Simulation summary

ordered Sr0.5Ca0.5SbO2Cl [Amm2]; HISS+SOC; calculated band gap 4.75 eV
BaMnWO6 [P312]; HSEsol; calculated band gap 3.61 eV